Crystal	Case	Method	Remark	Thermochemical threshold energy at 0 K [eV]
gas-phase ion-pair formation e⁻ + nOctSH → CH3CH2CH2CH2CH2CH2CH2CH2S⁺ (rearranged) + H⁻ + e⁻	parent molecule: 1-octanethiol	PBE0-D3(BJ)//ωB97X-D3(BJ)	not checked against measurements	9.50